When CC(O)O(ads) on O-precovered Ru(10-15) with an O areal density of 14.8 × 10^14 cm⁻² (simulation cell of 1.35 nm² in the surface plane) is calculated with rev-vdW-DF2 (remark: the layer rearranges into a higher form than its reference, and a lower one may exist; the search may have missed a lower arrangement of the layer), the nearest surface Ru distance from adsorbate C is 2.07 Å, the nearest surface Ru distance from adsorbate O is 2.05 Å, the adsorbate C–C bond length is 1.53 Å and the maximum C–O bond distance in the adsorbate is 1.33 Å.

When Ru(C6H6)(chd) adsorbed on Al/Ru-terminated RuAl(110) (chd: 1,3-cyclohexadiene) is calculated with rev-vdW-DF2, the nearest surface Ru distance from adsorbate C is 2.33 Å, the maximum Ru–C bond distance in the adsorbate is 2.33 Å and the d_max(C-C) within the adsorbate is 1.54 Å.